Calculated properties

formula	symmetry	theory	highest phonon energy [meV]
Sc5Sb4Te	I4/m	r2SCAN meta-GGA	29